Computed values

Compound & Symmetry & System & Theory & Remark & Result & measured \\
\hline
RbMgRhCl$_{6}$ & #149 & (11$\bar{2}$0) slab, film 9.4 angstroms in thickness & HISS & - & theoretical lowest direct band-gap energy E$_{dir}$ 3.344 eV & - \\
HgAlGaTe$_{2}$Se$_{2}$ & #1 & - & r2SCAN & - & incompressibility 33 GPa & - \\
SrHOBr & #12 & - & MACE-MPA-0+D3(BJ) (machine-learned potential) & - & enthalpy of formation -2.28 eV atom⁻¹ & - \\
BeV2O6 & C2 & neutral V interstitial, 36-atom cell, from the pure elements & r2SCAN & - & energy of formation -3.11 eV & - \\
TaNbWVS8 & Pmm2 & - & r2SCAN+D3(BJ) & doubtful & magnetic moment 0.20 Bohr magnetons per atom & - \\
MgPt$_{5}$P & #123 & antimony dopant on a phosphorus site, sublattice concentration 1/4 & r2SCAN+SOC & - & density of states within about 0.4 eV of the Fermi energy 0.424 states/eV per atom & - \\
TiIrGe & #62 & neutral carbon at an interstitial site, calculated in a cell of 24 atoms & OFR2 & - & density of states within about 0.4 eV of the Fermi energy 0.597 states/eV per atom & - \\
Pd$_{5}$Au$_{4}$Ag$_{2}$ & #2 & - & HSEsol & - & theoretical electronic band gap 0.00 eV & - \\
CaLu$_{2}$O$_{4}$ & #63 & - & mBEEF & doubtful: it includes the strain energy of another functional's geometry & enthalpy of formation -3.61 eV atom⁻¹ & - \\
BaTa2O6 & P-31m & - & PBEsol & - & static ε$_{r}$ 16.4 & BaTa2O6 (phase not stated): static permittivity 22 (film, sputtered) \\
magnesium hexafluorostannate & #123 & - & GAM & - & volume 16.8 Å3/atom & - \\
LaFe$_{4}$Al$_{8}$ & #139 & neutral iron-site vacancy, relative to the pure elements, supercell of 26 atoms & PBEsol & - & energy of formation 1.98 eV & - \\
RuB & P-6m2 & N substituting for B, 25% N & rSCAN & - & density of states within about 0.4 eV of the Fermi energy 0.387 states/eV per atom & - \\
Co$_{2}$Ni$_{2}$GeSi$_{3}$ & #42 & (110) slab, film 6.6 angstroms in thickness & HISS & - & magnetic moment 0.30 Bohr magnetons per atom & - \\
LuScS$_{2}$Br$_{2}$ & #25 & - & MACE-MPA-0+D3(BJ) (machine-learned potential) & - & volume 26.5 Å3/atom & - \\
vanadium(IV) telluride & #160 & free-standing 2D crystal, thickness 1 layer & rev-vdW-DF2 & - & EA 5.12 eV & - \\
beta-RbCrCl3 & C2/m & (100) surface, 6.0 Å film & PBEsol & not the ground state & surface energy σ 0.12 J/m^2 & - \\
AgCrTe$_{2}$ & #166 & - & r2SCAN & - & volume 28.8 Å3/atom & - \\
TiV$_{3}$O$_{8}$ & #71 & - & r2SCAN & - & magnetic moment 0.25 Bohr magnetons per atom & - \\
LaPdZn$_{2}$Si & #44 & - & SOGGA & - & density of states within about 0.4 eV of the Fermi energy 0.529 states/eV per atom & - \\
Pt$_{2}$Zn$_{4}$AlSi & - & thin film exposing the (11$\bar{2}$0) face, thickness ≈ 10 Å, indices referred to the ordered cell, Pd substituted for the outermost Pt & HSE06 & - & theoretical electronic band gap 0.00 eV & - \\
RbGeSbBr$_{6}$ & #149 & - & PBEsol+D3(BJ) & doubtful: it includes the strain energy of another functional's geometry & enthalpy of formation -1.21 eV atom⁻¹ & - \\
epsilon-gallium monoselenide & - & boron dopant on a selenium site (site 1 of 2), sublattice concentration 1/16 & rVV10 & - & energy of substitution 3.67 eV & - \\
BaFeSi3 & I4mm & - & PBEsol & without LO-TO splitting & highest-frequency Γ mode without LO–TO splitting 328 cm^-1 & - \\